DFT results

KU2Te6 (Immm) by SevenNet-l3i5 (machine-learned potential) -> volume 34.4 Å^3/atom
Mo₅NbW₄ (P4/mmm) by vdW-DF-C09 (remark: doubtful: it includes the strain energy of another functional's geometry) -> E_form -0.04 eV atom⁻¹
InNi₄U (F4̄3m) by DFT-PBEsol -> volume 13.8 Å^3/atom
AuHfGeSi (P4/nmm), lattice fixed to that of HfCuGeSi by WC -> density of states within about 0.2 eV of the Fermi energy 0.368 states/eV per atom
Sr2TeSeV4O16 (C2/m), +1% uniaxial strain along [100] by DFT-PBEsol (remark: doubtful) -> harmonic average of the effective mass of holes over crystal directions 3.122 m0
Ag2Rh5 (I4/mmm) by DFT-PBEsol -> elastic stiffness constant C33 292.6 GPa, elastic stiffness constant C44 105.3 GPa, Hill-averaged Poisson ratio 0.298, vL (polycrystal) 5.402 km/s, transverse sound velocity vt of the polycrystalline aggregate 2.900 km/s, θD^el 396.6 K
Ni₇Co₂Fe₃ (C2) by DFT (LDA) -> density of states within about 0.4 eV of the Fermi energy 1.006 states/eV per atom, spin polarization around the Fermi energy -38.68 %, highest spin moment of any atom 2.644 Bohr magnetons
Ba2PdS (R-3m) by rMS-RPBEl (remark: doubtful) -> harmonic average of the effective mass of holes over crystal directions 0.484 m0